Ba1 Te3 Th1 [Pnma] / r2SCANh / ΔH_f -1.79 eV atom⁻¹
Cu4 Se3 Te1 Ti1 [R3m] / HSE06 / ΔH_f -0.59 eV atom⁻¹